Within r²SCAN+rVV10, monoclinic Br2CeI2 (C2/c, monoclinic) is found to have an electric field gradient V$_{zz}$ at Ce of -6.91 ×10²¹ V/m², an asymmetry parameter of the electric field gradient at Ce of 0.77, an electric field gradient V$_{zz}$ at I of -16.0 ×10²¹ V/m², an asymmetry parameter of the electric field gradient at I of 0.30, an I quadrupolar coupling constant C$_{Q}$ (absolute value) of 266 MHz and a frequency of the uppermost I NQR line of 78.3 MHz.

Zn$_{2}$DyCeAs$_{2}$O$_{2}$ (P4mm) was studied in hybrid DFT (HSE06) (remark: 4f levels left out), where its calculated bandgap energy equals 1.58 eV.

Within DFT (r2SCAN), RuSnLiO$_{4}$ (Imma) is found to have a Li–O nearest-neighbor distance of 1.97 Å, a Sn–O nearest-neighbor distance of 2.06 Å and a Ru–O nearest-neighbor distance of 2.07 Å.

Within DFT (r2SCAN), PuAuBaS$_{3}$ (Cmcm) is found to have an absolute difference between majority- and minority-spin VBM energies of 1.26 eV and an opposite-spin CBM relative to the overall CBM of 0.61 eV.

Within DFT (r2SCAN), La2AuGa3 (Pmm2) is found to have a rigidity modulus of 31.0 GPa, a Young modulus of 81.3 GPa, a Poisson's ratio of 0.31, a density of 7.81 g/cm3, a bulk modulus (K) of 67.2 GPa and a universal anisotropy index A^U of 1.3.

UPbNa$_{2}$Te$_{4}$ (P2/m) was studied in r²SCAN+rVV10, where its magnetic moment per atom equals 0.00 μ_B/atom.

BaSi$_{2}$O$_{2}$N$_{2}$ (Pbcn) was studied in DFT (r2SCAN), where its average volume of barium atoms by Bader partitioning equals 23.1 Å³, its average volume of silicon atoms by Bader partitioning equals 3.0 Å³, its average volume of oxygen atoms by Bader partitioning equals 15.8 Å³ and its average volume of nitrogen atoms by Bader partitioning equals 16.0 Å³.

Within DFT (r2SCAN), Fr3Ca2H7 (I4/mmm) is found to have an energy above hull (E$_{hull}$) of 5 meV per atom, a density of 4.65 g/cm3 and a SOC-corrected formation energy of -0.436 eV atom⁻¹.

C$_{18}$H$_{14}$FNO$_{2}$ (P$\bar{1}$) was studied in r²SCAN+rVV10, where its energy above hull (E$_{hull}$) equals 222 meV per atom, its cohesive energy (E$_{coh}$) equals 5.25 eV atom⁻¹ and its density equals 1.46 g/cm3.

PdCoTe$_{4}$ (C2/m) was studied in r²SCAN+rVV10, where its rigidity modulus equals 27.6 GPa, its Young modulus equals 71.1 GPa, its Poisson's ratio equals 0.29, its density equals 7.94 g/cm3, its bulk modulus (K) equals 50.3 GPa and its universal anisotropy index A^U equals 1.4.

In$_{4}$Y (Imma) was studied in DFT (r2SCAN), where its average volume of yttrium atoms by Bader partitioning equals 18.1 Å³ and its average volume of indium atoms by Bader partitioning equals 26.8 Å³.

Within r²SCAN+U, VNb$_{6}$Tl$_{2}$Cl$_{18}$ (R$\bar{3}$) is found to have a V-site μ$_{spin}$ magnitude (incl. SOC) of 2.55 μ_B and a net μ$_{spin}$ (SOC) of 3.00 μB per formula unit.

Within DFT (r2SCAN), AlAg$_{2}$F$_{5}$ (Cmcm) is found to have an Al–F nearest-neighbor distance of 1.78 Å and an Ag–F nearest-neighbor distance of 2.34 Å.

AgCaSi (P$\bar{6}$m2) was studied in DFT (r2SCAN), where its n(Ag 4d) per atom summed over filled states equals 9.8, its occupied Ag 4d band center relative to the Fermi level equals -5.07 eV, its n(Si 3p) per atom summed over filled states equals 3.7 and its occupied Si 3p band center relative to the Fermi level equals -2.09 eV.

IrRuMgSi (F$\bar{4}$3m) was studied in DFT (r2SCAN), where its absorption cross section per particle volume (C$_{abs}$/V) for a small sphere immersed in water, 400 to 700 nm equals 15 μm²/μm³ and its absorption cross section per particle volume (C$_{abs}$/V) for a small sphere immersed in water, 700 to 1350 nm equals 14 μm²/μm³.

Sn$_{2}$Ag$_{2}$LaCa$_{2}$ (R$\bar{3}$m) was studied in DFT (r2SCAN), where its n(Sn 5s) per atom summed over filled states equals 1.5, its occupied Sn 5s band center relative to the Fermi level equals -7.81 eV, its n(Sn 5p) per atom summed over filled states equals 3.8 and its occupied Sn 5p band center relative to the Fermi level equals -2.22 eV.

C$_{10}$H$_{8}$Br$_{2}$Cl$_{2}$CuN$_{2}$ (P2$_{1}$/c) was studied in r²SCAN+rVV10, where its calculated direct band gap equals 1.55 eV.

AlKP$_{2}$O$_{7}$ (P2$_{1}$/c) was studied in DFT (r2SCAN), where its rigidity modulus equals 51.4 GPa, its Young modulus equals 124 GPa, its Poisson's ratio equals 0.20, its density equals 2.91 g/cm3, its bulk modulus (K) equals 68.7 GPa and its universal anisotropy index A^U equals 0.33. Measurements on it find a density of 2.927 g/cm³ (monoclinic, calculated from X-ray cell).

Zn$_{2}$Au$_{6}$Ca (P6/mmm) was studied in DFT (r2SCAN), where its mean atomic volume equals 21.1 Å³/atom.

Within DFT (r2SCAN), Ga$_{3}$AuPd (Immm) is found to have a n(Ga 4p) per atom summed over filled states of 2.0 and an occupied Ga 4p band center relative to the Fermi level of -4.19 eV.

Within DFT (r2SCAN), SnRuZrMg (F$\bar{4}$3m) is found to have a Mg–Zr nearest-neighbor distance of 2.85 Å, a Ru–Sn nearest-neighbor distance of 2.85 Å and a Zr–Ru nearest-neighbor distance of 2.85 Å.

Ir$_{2}$Si$_{3}$ (P6$_{3}$/mmc) was studied in DFT (r2SCAN), where its bulk resistivity times mean free path along the axis where the product is largest equals 21.4 ×10⁻¹⁶ Ω m².

Within DFT (r2SCAN), Sb-121 Moessbauer spectrometry of GaNi$_{7}$Sb$_{2}$ (I4/mmm) is found to have a Sb Mössbauer shift δ (w.r.t. InSb) of 2.06 mm/s, an antimony nuclear quadrupole coupling e²Qq of 4.73 mm/s, an electric field gradient V$_{zz}$ at Sb of -10.8 ×10²¹ V/m² and an asymmetry parameter of the electric field gradient at Sb of 0.00.

VZnO$_{3}$ (Pnma) was studied in r²SCAN+U, where its magnetic moment per atom equals 0.00 μ_B/atom.